Formula	Case	Method	Remark	Energy change on moving the solute from a substitutional site in bulk Rh to the segregation site [eV]
molybdenum at the Σ3 (112)[1-10] symmetric tilt grain boundary in fcc rhodium	Rh-site substitution at the loosest site, GB area per solute 0.71 nm²	r2SCAN	this method missed its lab check	0.26